Computed values

When Li3O31Ta12 in Pm is calculated with r²SCAN, the avg. Bader vol. (Li) is 3.6 Å³, the avg. Bader vol. (Ta) is 9.9 Å³ and the avg. Bader vol. (O) is 14.7 Å³.
We ran r²SCAN on AsNaNb2O8 in P2_1/c and found that its energy separation between the two highest valence bands is 0.00 eV.
When Ag4O8Pd3Zn in C2/m is calculated with r²SCAN, the μ_0M_s is 0.043 T and the spin polarisation P(E_F) is 2 %.
When GaGeY2 in P2_1/m is calculated with r²SCAN, the single-crystal elastic constant C44 is 79.7 GPa, the single-crystal elastic constant C55 is 54.2 GPa, the single-crystal elastic constant C66 is 52.7 GPa, the single-crystal elastic constant C15 is -8.0 GPa, the single-crystal elastic constant C25 is 7.5 GPa and the single-crystal elastic constant C35 is -3.0 GPa.
We ran r²SCAN on CsInGe in P4/nmm and found that its N_5s(E_F) of In in states/(eV·In atom) is 0.040, its N_5p(E_F) of In in states/(eV·In atom) is 0.081, its N_4s(E_F) of Ge in states/(eV·Ge atom) is 0.007 and its N_4p(E_F) of Ge in states/(eV·Ge atom) is 0.38.
When PmPr2S6Tl3 in C2/m is calculated with r2SCAN+rVV10, the nearest-neighbour bond length d(Pm–S) is 2.83 angstrom, the nearest-neighbour bond length d(Pr–S) is 2.87 angstrom and the nearest-neighbour bond length d(Tl–S) is 3.22 angstrom.
We ran r²SCAN on strontium digermanide in R-3m and found that its reflectance at 450 nm is 51 %, its reflectance at 550 nm is 47 %, its reflectance at 633 nm is 43 % and its reflectance at 650 nm is 43 %.
We ran HSE06 on Ca4CoO6 in R-3c and found that its calculated E_g is 3.0 eV.
We ran r²SCAN on As2SSeZr2 in Imm2 and found that its N_4d(E_F) of Zr in states/(eV·Zr atom) is 0.26, its N_4s(E_F) of As in states/(eV·As atom) is 0.004, its N_4p(E_F) of As in states/(eV·As atom) is 0.14, its N_4p(E_F) of Se in states/(eV·Se atom) is 0.062 and its N_3p(E_F) of S in states/(eV·S atom) is 0.056.
We ran r²SCAN on Mn2TiV in P4/mmm and found that its nearest-neighbour bond length d(V–Mn) is 2.55 angstrom and its nearest-neighbour bond length d(Ti–Mn) is 2.64 angstrom.
When Zr8Ir in I4/mmm is calculated with r²SCAN, the atomic volume is 22 Å³/atom.
When WFe4Rh in F-43m is calculated with r²SCAN, the electric field gradient V_zz at W is 0.00 ×10²¹ V/m², the electric field gradient V_zz at Fe is -5.09 ×10²¹ V/m², the Fe-site field-gradient asymmetry parameter is 0.00 and the electric field gradient V_zz at Rh is 0.00 ×10²¹ V/m².